Q: What does r2SCAN on r2SCAN+rVV10 geometries give for the reaction Si-O + H2O → Si-OH + H-O of one molecule with one Si-O bond in Si2N2O in the amorphous state (lowest located in a site search for this bond type) (remark: barely checked against measurements; a learned potential made the glass; probably about 0.2 eV too low, to judge by coupled cluster on molecules; the attacked bond doesn't fully break)?
A: The transition-state energy (relative to the free gas and the empty glass) is 0.12 eV.

Task: estimate the PBEsol ΔSCF on r2SCAN+rVV10 geometries result for a C atom (in C8H11O2Si; bonded to 3 H and O; one of 2 alike) of the adsorbed product of the step O-H* + SiPh(OMe)3 → O-SiPh(OMe)2* + MeOH on α-Al2O3 (0001) (hydroxylated, bridging OH: 15.3 nm⁻²) (adsorption density 0.73 nm⁻²) (remark: not checked against measurements; the product may have lower forms).
Answer: core-level C 1s binding-energy shift (relative to C bonded to 3 H and O in gaseous SiPh(OMe)3) -1.01 eV

Task: estimate the RPBE//rev-vdW-DF2 result for Ti(cyclo[CCHCHCHCHCH])* dissociation on Al-terminated Al3Ti(110) (forming Ti* + cyclo[CCHCHCHCHCH]*) (remark: this method puts whole depositions too far uphill).
Answer: reaction energy (each species adsorbed separately) 1.24 eV

Q: What does RPBE//rev-vdW-DF2 give for CH2C(O)CHN(CH2)CH2O adsorbed on Cu(111) (remark: the same calculation in rev-vdW-DF2 missed its lab check)?
A: The formation energy (against CH4(g), H2O(g), NH3(g) and H2(g)) is 10.21 eV.

Task: estimate the r2SCAN+rVV10 result for the reaction Mo(CO)6 → Mo(CO)5* + CO* at a full inhibitor layer of pivalic acid (bound by tBuCOOH → C5H9O* + O* + ½ H2; 2.6 per nm²), less one molecule per cell, on bare Mo(110) (1.54 nm² cell) (remark: not checked against measurements).
Answer: transition-state energy (relative to the separated reactants) -3.10 eV, shift of the transition-state energy by the inhibitor (inhibited less uninhibited surface, each at its best site) 2.21 eV and reaction energy (from the separated reactants to the adsorbed products) -4.02 eV

Task: estimate the PBE0-D3(BJ)/SMD//B3LYP-D4 with no outer waters and a literature proton hydration energy result for the aqueous half-reaction [Ce(H2PO4)(H2O)8]³⁺ + e⁻ ⇌ [Ce(H2PO4)(H2O)7]²⁺ + H2O (ligand, in any protonation state: phosphate) (remark: the same calculation in ωB97M-V/SMD missed its lab check; the method's mean absolute error on like measurements is 0.38 V).
Answer: standard reduction potential vs SHE 2.43 V

Task: estimate the PW6B95-D3(BJ)//ωB97X-D3(BJ) result for the gas-phase abstraction Co(tmeda)Cl2 + H → Co(tmeda)Cl + HCl (tmeda: tetramethylethylenediamine) (remark: the same calculation in ωB97M-V missed its lab check on activation energies; the saddle lies below the separated products).
Answer: activation enthalpy at 298 K (from separated reactants, triplet path) -53.7 kJ/mol

Task: estimate the r2SCAN+rVV10 result for a C atom (bonded to 2 H, O and C; one of 5 alike) of intact adsorbed Ta(OEt)5 on α-cristobalite SiO2(101) with 4.9 single silanols per nm² (coverage 0.61 per nm²).
Answer: bond length C-H 1.10 Å, bond length C-O 1.41 Å, bond length C-C 1.51 Å and height above the adsorbate-free surface's top heavy atom 1.5 Å